Computed values

## SrN2 (I4/mmm)
r²SCAN results
net spin moment: 0.00 μB/atom

## Ba3P14 (P3)
r2SCAN+rVV10 results
net spin moment: 0.00 μB/atom

## La2NiBi4 (P-4m2)
r2SCAN+rVV10 results
net spin moment: 0.00 μB/atom

## Mn3CrTe4 (P63/mmc)
r2SCAN+rVV10 results
net spin moment: 0.50 μB/atom

## SrNi2F6 (I-42m)
r²SCAN results
net spin moment: 0.00 μB/atom

## Pb4SbS5 (R-3m)
r2SCAN+rVV10 results
net spin moment: 0.00 μB/atom

## B2S3 (Cc)
r²SCAN results
net spin moment: 0.00 μB/atom

## Al2Ti2O7 (Cm)
r²SCAN results
net spin moment: 0.00 μB/atom